Calculated properties

O6 Si1 Sn1 Sr2 (P21, #4) / DFT-PBEsol / average high-frequency dielectric constant 3.335 / static refractive index n(0) averaged over directions 1.826